Compound & Space group & Case & Functional & Remark & Result \\
\hline
ordered Sn₀.₃₇₅Si₀.₆₂₅ & P-4m2, tetragonal & neutral silicon on the tin site (Si_{Sn}) (site 1 of 2), Sn-rich environment, 32 atoms per supercell & r2SCAN & doubtful: it includes the strain energy of another functional's geometry & energy of formation -0.4 eV \\
Cd₂HgZn₃S₆ & P3m1, trigonal & indium atom occupying a zinc lattice site (In_{Zn}) (site 1 of 3), sublattice concentration 1/12 & LDA & doubtful & net spin magnetic moment per cell 0.326 μ_B; largest local magnetic moment (spin contribution) 0.070 μ_B \\
Zr6MnS2 & P31m & neutral Ar interstitial, 27-atom cell & HISS & - & largest local magnetic moment (spin contribution) 3.437 μ_B \\
ScZnVO₄ & Imma, orthorhombic & neutral scandium on the vanadium site (Sc_{V}), 28-atom supercell & HSE06 & - & net spin magnetic moment per cell 6 μ_B; largest local magnetic moment (spin contribution) 1.641 μ_B \\
Na2CaBr4 & C2/m & - & PBEsol & - & ΔE_f -1.9 eV per atom \\
BaGe₇P₁₂ & R-3, rhombohedral & tin atom occupying a germanium lattice site (Sn_{Ge}) (6-fold site), sublattice concentration 1/14 & optB88-vdW & doubtful: it includes the strain energy of another functional's geometry & substitution energy -0.2 eV \\
AgAuCl₄ & - & isolated sheet & GAM & - & electron affinity (EA) 5.9 eV \\
Hf₄Bi₃Sb₅ & Fmm2, orthorhombic & - & HSE06 & doubtful & electronic DOS in a window of about ±0.4 eV centered on the Fermi energy 0.299 states/eV per atom \\